First-principles data

We ran r2SCAN on MgTiPt4Zn2 in P4/mmm and found that its V_zz(Mg) is 0.37 ×10²¹ V/m², its Mg quadrupolar asymmetry parameter η_Q is 0.00, its Mg quadrupolar coupling constant C_Q (absolute value) is 1.80 MHz, its highest Mg NQR frequency is 0.541 MHz, its V_zz(Ti) is 0.44 ×10²¹ V/m² and its Ti quadrupolar asymmetry parameter η_Q is 0.00.
We ran r²SCAN+U on RaMn(PO4)2 in C2/m, #12 and found that its V_zz(P) is -2.20 ×10²¹ V/m² and its P quadrupolar asymmetry parameter η_Q is 0.17.